First-principles data

| formula | space group | functional | remark | specific Sharvin conductance, (111) plane [×10¹⁵ S/m²] | mean ballistic G/A, averaged over all planes [×10¹⁵ S/m²] |
|---|---|---|---|---|---|
| LiIr3 | Imm2 | PBEsol | not checked against measurements | 1.11 | 0.980 |
| Pd3Be | Cmcm | RPBE | not checked against measurements | 0.662 | 0.606 |